First-principles data

rock-salt CaSe (Fm3̄m, No. 225), (001) slab, 14.7 Å film
functional: DFT-PBEsol
ionization potential: 4.77 eV

W3MoTe8 (Pm), Sb substituting for Te (site 8 of 8), 1 in 16
functional: PET-OMat-S (machine-learned potential)
remark: doubtful: it includes the strain energy of another functional's geometry
substitution energy: 0.85 eV

rhombohedral CIn₂S (R3m, No. 160), (112̄0) slab, 9.6 Å film
functional: DFT-r2SCAN
surface energy: 0.89 J/m2

CuPt-ordered GaP₀.₅As₀.₅ (R3m, No. 160)
functional: DFT (LDA)
calculated widest gap near the Fermi level: 0.582 eV
calculated gap between filled and empty levels: 0.582 eV
experiment: GaP0.5As0.5 (alloy, F-43m): band gap 2.05 eV

orthorhombic S₃Sb₂ (Pnma, No. 62)
functional: PBE0@PBE
calculated band gap: 2.34 eV
experiment: band gap 1.72 eV (stibnite)

TiTaRu2 (P4/mmm), (110) surface, 4.4 Å film
functional: PET-MAD-S 1.6 (machine-learned potential)
surface energy: 2.40 J/m2

trigonal MoN₂Ti (P3̄m1, No. 164), (101̄0) slab, 9.8 Å film
functional: DFT-PBE
density of states within about 0.2 eV of the Fermi level: 0.469 states/eV per atom

orthorhombic GeO₄Zr (Cmmm, No. 65)
functional: MACE-MPA-0 (machine-learned potential)
bulk modulus: 196 GPa
experiment: GeO4Zr (I41/a): bulk modulus 238 GPa

orthorhombic AlCrS₄Zn (Imma, No. 74)
functional: r2SCAN+rVV10
remark: doubtful: it includes the strain energy of another functional's geometry
formation energy: -1.21 eV/atom

orthorhombic MoW₂ (Cmmm, No. 65), (010) slab, 9.5 Å film
functional: DFT-PBE
mean distance to the nearest neighbour: 2.672 Å
distance between the film's outermost nuclei: 7.680 Å
shortest distance between two atoms: 2.643 Å

orthorhombic BrCaCl₅Rb₂Sn (Amm2, No. 38)
functional: SCAN
remark: doubtful: it includes the strain energy of another functional's geometry
energy of mixing from Rb2Ca2Cl5Br and Rb2Sn2Cl5Br in the Cmmm structure: 12.97 meV/atom

monoclinic Al₉NbTa₂ (C2/m, No. 12)
functional: SevenNet-0 (machine-learned potential)
bulk modulus: 128 GPa